Computed values

tetragonal Ag2HgSiS4 (I-4) / r2SCAN+rVV10 / V/N 22.1 Å³/atom
orthorhombic WRh2 (Immm) / r²SCAN / V/N 14.3 Å³/atom